{"formula": "Sc₂CS", "sg": "P6₃/mmc", "case": "As_S, 1 of 8 replaced", "xc": "MS-B86bl", "DOS within ~0.4 eV of E_F [states/eV per atom]": 0.143}
{"formula": "Ba₂Ag₄SnGe₃", "sg": "Amm2", "xc": "HSE", "DOS within ~0.4 eV of E_F [states/eV per atom]": 0.318, "excess enthalpy over a mechanical mixture of I4/mmm BaAg₂Sn₂ and I4/mmm BaAg₂Ge₂ [meV per atom]": 1.817}
{"formula": "ScIr3B2", "sg": "P6/mmm", "case": "Mg substituting for Sc, 11.1% Mg", "xc": "GGA-PBEsol", "remark": "doubtful: the cells may differ in a second way, such as a distortion that only some of them made, so their differences needn't come from the stated change", "DOS within ~0.4 eV of E_F [states/eV per atom]": 0.342}
{"formula": "Au₇Al₃", "sg": "P6₃mc", "case": "Cd_Al, 1 of 12 replaced", "xc": "DFT-LDA", "DOS within ~0.4 eV of E_F [states/eV per atom]": 0.281}